DFT results

At the r2SCAN+U level, NaCeScCl6 (C2/c) shows a hole effective mass along the b axis of 4.4 m_0 and a m_h* (12° from a) of 12 m_0.